First-principles data

We ran PBE on Ir2NiCuAl8 in C222 and found that its density of states N(E) averaged over approximately E_F ± 0.4 eV is 0.439 states/eV per atom.

When Ta8C3N5 in Pmm2, No. 25 (46% unlike-species pairs, Pmm2 ordering) is calculated with PBE, the density of states N(E) averaged over approximately E_F ± 0.4 eV is 0.361 states/eV per atom and the energy relative to the Pmmm ordering with 58% unlike pairs is 10.14 meV per atom.

We ran r2SCAN on ordered Ta0.5Nb1.5VN3 in P3m1, No. 156 ((0001) in-plane biaxial strain of +0.75%) and found that its density of states N(E) averaged over approximately E_F ± 0.4 eV is 0.153 states/eV per atom, its strain energy E_s is 2.533 meV per atom and its ⟨σ_∥⟩ (tension positive) is 5.607 GPa.

We ran PBE on TaFe2 in P63/mmc and found that its density of states N(E) averaged over approximately E_F ± 0.4 eV is 1.295 states/eV per atom, its spin polarisation in the vicinity of the Fermi level is -10.39 % and its largest local magnetic moment (spin contribution) is 1.387 μ_B.

When MnFe2Ga in I4/mmm, No. 139 is calculated with PBEsol, the density of states N(E) averaged over approximately E_F ± 0.4 eV is 0.839 states/eV per atom and the largest local magnetic moment (spin contribution) is 2.271 μ_B.

When MnFeNi2 in P4/mmm, No. 123 ((001) in-plane biaxial strain of -3%) is calculated with r2SCAN, the density of states N(E) averaged over approximately E_F ± 0.4 eV is 0.615 states/eV per atom and the largest local magnetic moment (spin contribution) is 3.297 μ_B.

When NbSi3C2Ge2 in P3m1, No. 156 is calculated with rev-vdW-DF2, the density of states N(E) averaged over approximately E_F ± 0.4 eV is 0.393 states/eV per atom.

We ran PBEsol on ZnNi2O4 in Fd-3m (spins ferromagnetic) and found that its density of states N(E) averaged over approximately E_F ± 0.4 eV is 0.537 states/eV per atom, its spin polarisation in the vicinity of the Fermi level is 81.11 % and its largest local magnetic moment (spin contribution) is 0.748 μ_B.

When La5Si5I3 in C2/m (-3% biaxial strain in the (001) plane, other dimensions held) is calculated with PBEsol, the density of states N(E) averaged over approximately E_F ± 0.4 eV is 0.366 states/eV per atom, the strain energy E_s is 19.70 meV per atom and the ⟨σ_∥⟩ (tension positive) is -4.017 GPa.

When Au2CuInSn4 in Pmn21 (at 0.5 GPa) is calculated with PBEsol, the density of states N(E) averaged over approximately E_F ± 0.4 eV is 0.390 states/eV per atom.

We ran LDA on EuSi3 in P4/mmm, No. 123 and found that its density of states N(E) averaged over approximately E_F ± 0.4 eV is 0.416 states/eV per atom and its largest local magnetic moment (spin contribution) is 6.837 μ_B.

We ran r2SCAN on NbMo2N3 in P-6m2 (-0.5% biaxial strain in the (10-10) plane) and found that its density of states N(E) averaged over approximately E_F ± 0.4 eV is 0.418 states/eV per atom, its strain energy E_s is 1.112 meV per atom and its ⟨σ_∥⟩ (tension positive) is -3.399 GPa.

When ordered TiS0.5Se1.5 in P3m1, No. 156 is calculated with r2SCAN+rVV10, the density of states N(E) averaged over approximately E_F ± 0.4 eV is 0.249 states/eV per atom.

We ran vdW-DF on TiPt3S6Se2 in P3m1, No. 156 and found that its density of states N(E) averaged over approximately E_F ± 0.4 eV is 0.216 states/eV per atom.

We ran LDA on AgGaS2 in Pmn21 and found that its density of states N(E) averaged over approximately E_F ± 0.4 eV is 0.064 states/eV per atom.

We ran PBE on body-centered tetragonal indium metal and found that its density of states N(E) averaged over approximately E_F ± 0.4 eV is 0.460 states/eV per atom.

We ran PBE on VNbO4 in Pc, No. 7 ((001) in-plane biaxial strain of +1.6%) and found that its density of states N(E) averaged over approximately E_F ± 0.4 eV is 0.372 states/eV per atom, its spin polarisation in the vicinity of the Fermi level is 75.21 % and its largest local magnetic moment (spin contribution) is 1.605 μ_B.

We ran r2SCAN on Mg5Co9As7 in P-6, No. 174 (lattice parameters set to Mg5Co9P7 values) and found that its density of states N(E) averaged over approximately E_F ± 0.4 eV is 0.601 states/eV per atom.

We ran PBEsol on TiTa2Nb3N6 in P3m1, No. 156 ((0001) in-plane biaxial strain of +1.6%) and found that its density of states N(E) averaged over approximately E_F ± 0.4 eV is 0.315 states/eV per atom, its strain energy E_s is 12.28 meV per atom and its ⟨σ_∥⟩ (tension positive) is 11.56 GPa.

When NbWSSe3 in P3m1 is calculated with r2SCAN+rVV10, the density of states N(E) averaged over approximately E_F ± 0.4 eV is 0.394 states/eV per atom.

We ran PBE on VMo2N3 in P-6m2, No. 187 (lattice parameters set to TiMo2N3 values) and found that its density of states N(E) averaged over approximately E_F ± 0.4 eV is 0.515 states/eV per atom.

We ran r2SCAN on Au5Cu3Sn8 in C2/m, No. 12 ((001) in-plane biaxial strain of -0.75%) and found that its density of states N(E) averaged over approximately E_F ± 0.4 eV is 0.332 states/eV per atom, its strain energy E_s is 0.984 meV per atom and its ⟨σ_∥⟩ (tension positive) is -0.970 GPa.

We ran LDA on RuCo2NiSi8 in P4/mmm (at 4 GPa) and found that its density of states N(E) averaged over approximately E_F ± 0.4 eV is 0.348 states/eV per atom.

When WVO4 in P21/c, No. 14 (magnetic moments reversed on every other (001) plane) is calculated with r2SCAN, the density of states N(E) averaged over approximately E_F ± 0.4 eV is 0.424 states/eV per atom and the largest local magnetic moment (spin contribution) is 1.834 μ_B.

We ran rev-vdW-DF2 on MoReSn2Te8 in P3m1 and found that its density of states N(E) averaged over approximately E_F ± 0.4 eV is 0.551 states/eV per atom and its spin polarisation in the vicinity of the Fermi level is 1.67 %.

We ran PBEsol on spinel MgTi2O4 ((001) in-plane biaxial strain of -2.4%) and found that its density of states N(E) averaged over approximately E_F ± 0.4 eV is 0.552 states/eV per atom, its strain energy E_s is 8.412 meV per atom and its ⟨σ_∥⟩ (tension positive) is -5.168 GPa.

We ran PBEsol on SiMo4Ge7 in Pm (+0.5% biaxial strain in the (001) plane) and found that its density of states N(E) averaged over approximately E_F ± 0.4 eV is 0.140 states/eV per atom, its strain energy E_s is 0.722 meV per atom and its ⟨σ_∥⟩ (tension positive) is 1.791 GPa.

When Hf2WTiO8 in Cmm2, No. 35 (uniaxially strained by -3.6% along [001], zero transverse strain) is calculated with PBEsol, the density of states N(E) averaged over approximately E_F ± 0.4 eV is 0.372 states/eV per atom, the spin polarisation in the vicinity of the Fermi level is 38.69 %, the largest local magnetic moment (spin contribution) is 0.879 μ_B, the strain energy E_s is 21.67 meV per atom and the uniaxial stress (+ tensile, − compressive) is -15.92 GPa.

When Hf2ZrTi3N6 in Cm, No. 8 is calculated with rev-vdW-DF2, the density of states N(E) averaged over approximately E_F ± 0.4 eV is 0.374 states/eV per atom.

We ran rev-vdW-DF2 on pyrite-type FeTe2 in Pa-3 and found that its density of states N(E) averaged over approximately E_F ± 0.4 eV is 0.346 states/eV per atom and its energy relative to the Pnnm phase is 36.45 meV per atom.

When ordered PbZnS0.75Te1.25 in P3m1, No. 156 (lattice parameters set to Hg4Zn4S3Te5 values) is calculated with PBEsol, the density of states N(E) averaged over approximately E_F ± 0.4 eV is 0.169 states/eV per atom.

When MnFe2Ni9 in P4/mmm (+1.5% biaxial strain in the (110) plane) is calculated with revPBE, the density of states N(E) averaged over approximately E_F ± 0.4 eV is 0.793 states/eV per atom, the spin polarisation in the vicinity of the Fermi level is -37.80 % and the largest local magnetic moment (spin contribution) is 3.233 μ_B.